Simulation summary

Calculations on Li5Sn2Bi (space group P4/nmm) (wavelength: 1550, thickness: 10) with r2SCAN, for the best-conducting or the mean polarisation (remark: above a zero of ε1 at 3.08 eV that is too damped to count) yield a lowest plasmon energy ħω_p (highest-conductivity or averaged polarization) of 12.77 eV.
Calculations on BaTa3O8 (space group Cmmm) with r2SCAN, for the best-conducting or the mean polarisation yield a lowest plasmon energy ħω_p (highest-conductivity or averaged polarization) of 1.91 eV.
Calculations on K2AgAu (space group Pmma, no. 51) with r2SCAN+rVV10, for the best-conducting or the mean polarisation (remark: above a zero of ε1 at 0.35 eV that is too damped to count) yield a lowest plasmon energy ħω_p (highest-conductivity or averaged polarization) of 6.28 eV.
Calculations on MgTi2N3 (space group Immm, no. 71) with r2SCAN, for the best-conducting or the mean polarisation (remark: above a zero of ε1 at 1.79 eV that is too damped to count) yield a lowest plasmon energy ħω_p (highest-conductivity or averaged polarization) of 10.88 eV.